{"formula": "Mg2HgSn intermetallic", "sg": "Fm-3m", "xc": "vdW-DF2", "longitudinal wave speed c_L in a polycrystal [km/s]": 2.690, "aggregate shear-wave velocity V_S [km/s]": 1.175, "Debye temperature from elastic constants [K]": 134.7}
{"formula": "dipalladium silicide (Pd2Si)", "sg": "Fm-3m", "xc": "MACE-MPA-0 (machine-learned potential)", "longitudinal wave speed c_L in a polycrystal [km/s]": 4.812, "aggregate shear-wave velocity V_S [km/s]": 2.289, "Debye temperature from elastic constants [K]": 306.2, "observed": "Pd2Si (P-62m): Debye temperature = 337 K (calorimetric, low-temperature specific heat)"}
{"formula": "magnesium zirconium carbide MgZr3C", "sg": "Pm-3m", "xc": "PET-MAD-S 1.6 (machine-learned potential)", "longitudinal wave speed c_L in a polycrystal [km/s]": 6.449, "aggregate shear-wave velocity V_S [km/s]": 3.820, "Debye temperature from elastic constants [K]": 469.3}
{"formula": "Ga2B2AsPSb2", "sg": "C2", "xc": "GGA-PBEsol", "longitudinal wave speed c_L in a polycrystal [km/s]": 5.530, "aggregate shear-wave velocity V_S [km/s]": 3.313, "Debye temperature from elastic constants [K]": 406.8}
{"formula": "Ti3MoIr2 intermetallic", "sg": "Cmmm", "xc": "GGA-PBEsol", "longitudinal wave speed c_L in a polycrystal [km/s]": 5.595, "aggregate shear-wave velocity V_S [km/s]": 2.950, "Debye temperature from elastic constants [K]": 401.1}
{"formula": "Mo3Ag intermetallic", "sg": "Pm-3n", "xc": "EAM (force field)", "longitudinal wave speed c_L in a polycrystal [km/s]": 6.360, "aggregate shear-wave velocity V_S [km/s]": 3.385, "Debye temperature from elastic constants [K]": 441.6}
{"formula": "ordered Hf0.5Zr0.5TaSi", "sg": "Fmm2", "xc": "GGA-PBEsol", "longitudinal wave speed c_L in a polycrystal [km/s]": 5.522, "aggregate shear-wave velocity V_S [km/s]": 3.285, "Debye temperature from elastic constants [K]": 421.6}
{"formula": "Y2PtAu intermetallic", "sg": "Fm-3m", "xc": "PET-OMAD-S (machine-learned potential)", "longitudinal wave speed c_L in a polycrystal [km/s]": 3.739, "aggregate shear-wave velocity V_S [km/s]": 1.844, "Debye temperature from elastic constants [K]": 222.3}
{"formula": "LiTaIrGa intermetallic", "sg": "F-43m", "xc": "PET-OMat-S (machine-learned potential)", "longitudinal wave speed c_L in a polycrystal [km/s]": 4.804, "aggregate shear-wave velocity V_S [km/s]": 2.573, "Debye temperature from elastic constants [K]": 350.4}
{"formula": "ordered Hf0.5Ti0.5MoN", "sg": "Pm", "xc": "GGA-PBEsol", "longitudinal wave speed c_L in a polycrystal [km/s]": 6.819, "aggregate shear-wave velocity V_S [km/s]": 3.870, "Debye temperature from elastic constants [K]": 552.2}
{"formula": "AcLaTl2Se2S2", "sg": "P2/m", "xc": "HSE12s", "longitudinal wave speed c_L in a polycrystal [km/s]": 3.188, "aggregate shear-wave velocity V_S [km/s]": 1.788, "Debye temperature from elastic constants [K]": 186.5}
{"formula": "platinum zinc antimonide Pt6ZnSb", "sg": "Fm-3m", "xc": "PET-OMat-S (machine-learned potential)", "longitudinal wave speed c_L in a polycrystal [km/s]": 3.784, "aggregate shear-wave velocity V_S [km/s]": 1.576, "Debye temperature from elastic constants [K]": 210.6}
{"formula": "VMoIr6 intermetallic", "sg": "Fm-3m", "xc": "DFT-LDA", "longitudinal wave speed c_L in a polycrystal [km/s]": 5.970, "aggregate shear-wave velocity V_S [km/s]": 3.523, "Debye temperature from elastic constants [K]": 486.0}
{"formula": "ordered Sr0.75Ca0.25RhSn", "sg": "I4mm", "xc": "GGA-PBEsol", "longitudinal wave speed c_L in a polycrystal [km/s]": 3.688, "aggregate shear-wave velocity V_S [km/s]": 2.068, "Debye temperature from elastic constants [K]": 235.9}
{"formula": "ordered Sr2SnSi1.5Ge0.5", "sg": "Cm", "xc": "GGA-PBEsol", "longitudinal wave speed c_L in a polycrystal [km/s]": 4.299, "aggregate shear-wave velocity V_S [km/s]": 2.527, "Debye temperature from elastic constants [K]": 280.2}
{"formula": "barium copper silver oxide BaCuAgO2", "sg": "C2/c", "xc": "GGA-PBEsol", "longitudinal wave speed c_L in a polycrystal [km/s]": 3.860, "aggregate shear-wave velocity V_S [km/s]": 1.792, "Debye temperature from elastic constants [K]": 233.8}